DFT results

Compound, Case, Theory, Remark, Result
hydroxylated m-ZrO₂(-111) at a bridging OH coverage of 4.5 nm⁻², "N atom (bonded to 2 C and Ta; one of 5 alike) of intact adsorbed Ta(NMe2)5, coverage 0.75 per nm²", PBEsol ΔSCF on r2SCAN+rVV10 geometries, "not checked against measurements; at best metastable, as a reacted form is lower; a bond of the surface opens", "N 1s core-level shift vs. N bonded to 2 C and Ta in gas-phase Ta(NMe2)5, averaged over 5 such atoms -1.20 eV"
amorphous In-Ga-Zn oxide (In:Ga:Zn = 10:1:1), "In atom (bonded to 5 O; 3.09 Å from the defect) at interstitial H (charge -1; as H on metal; nearest metals In at 1.9 Å, In at 2.2 Å, Ga at 2.9 Å, Zn at 2.9 Å and In at 3.1 Å)", HSE06 on r2SCAN geometries, "such values missed their lab check, which had only other elements; a learned potential made the glass; usually not the lowest form at this charge", ¹¹⁵In quadrupolar coupling constant C_Q 245 MHz